Simulation summary

Formula & Space group & System & Functional & Remark & Result \\
\hline
HgSnS2 & P-3m1, No. 164 & (11-20) facet, d_slab = 3.6 Å & HSE & - & valence band maximum below the vacuum level 5.8 eV \\
SnTiScN & P63mc, No. 186 & - & r2SCAN+SOC & - & calculated E_gap 0.0 eV \\
Cu8Au2Ge & C2/m, No. 12 & - & r²SCAN & - & electronic DOS in a window of about ±0.4 eV centered on the Fermi energy 0.305 states/eV per atom \\
AlTaTi & - & (10-10) film, ≈8 Å thick, Al → Ga substitution at the outermost Al sites & GGA-PBEsol & - & calculated E_gap 0.0 eV \\
Ti3Ta2C5 & Immm, No. 71 & - & GGA-PBEsol & - & electronic DOS in a window of about ±0.2 eV centered on the Fermi energy 0.280 states/eV per atom \\
Cd2P3I & C2/c, No. 15 & (010) facet, d_slab = 4.6 Å & HSE & - & average nearest-neighbor distance 2.388 Å; separation of the film's two opposite outermost atomic planes 4.165 Å; closest atom–atom distance 2.179 Å \\
AcCuF6 & R-3m & - & GGA-PBEsol & - & enthalpy of formation -2.8 eV atom⁻¹ \\
Be2Ge2PSbAs2 & C2, No. 5 & - & PBE0 & - & V/N 20 Å³/atom \\
scheelite-type barium tungstate & - & substitutional gadolinium on the barium site, 25% Gd doping & r²SCAN & doubtful: the cells may differ in a second way, such as a distortion that only some of them made, so their differences needn't come from the stated change & calculated widest DOS gap near the Fermi level EF 3.531 eV; calculated electronic gap between occupied and empty levels 0.483 eV \\
Au2MgF8 & C2/m, No. 12 & - & DD-r2SCANH & - & calculated widest DOS gap near the Fermi level EF 6.545 eV; calculated electronic gap between occupied and empty levels 6.545 eV \\
Al2CO & I-42d & (110) surface, 7.8 Å film & r²SCAN & - & electron affinity χ 3.6 eV \\
Ti3MoAl2 & P-3m1 & neutral Mo-on-Al antisite, 54-atom cell & HSE & - & electronic DOS in a window of about ±0.4 eV centered on the Fermi energy 0.352 states/eV per atom \\
Zn3CdTe4 & Cm, No. 8 & (010) facet, d_slab = 10.9 Å & HSE & - & average nearest-neighbor distance 2.646 Å; separation of the film's two opposite outermost atomic planes 9.459 Å; closest atom–atom distance 2.588 Å \\
Mg5CdTe6 & Cm, No. 8 & - & GGA-PBEsol & - & V/N 34 Å³/atom \\
Al3In3PAs5 & R3, No. 146 & neutral phosphorus-on-aluminum antisite (site 2 of 3), 24-atom supercell & N12 & - & calculated electronic gap between occupied and empty levels 0.033 eV \\
CoCuAl5 & R3m & (11-20) surface, 4.2 Å film & GGA-PBEsol & - & work function 4.3 eV \\